Calculated properties

non-crystalline InGaZnO₄ formed by cooling at 3 kelvin per picosecond, O atom (bonded to 1 In, 2 Ga and 1 Zn; 3.43 Å from the defect) at an O vacancy holding one H (charge -1; as H on metal; the missing O was bonded to 1 In, 1 Ga and 2 Zn; nearest metals Zn at 1.6 Å, Zn at 1.9 Å, Ga at 2.2 Å, In at 2.6 Å and Ga at 3.0 Å); HSE06 on r2SCAN geometries (remark: such values missed their lab check; a learned potential made the glass; metals trap two of the electrons, and in HSE06 such forms are almost never as stable as charge +1; the sign means little, as η is near 1); ¹⁷O C_Q: 2.54 MHz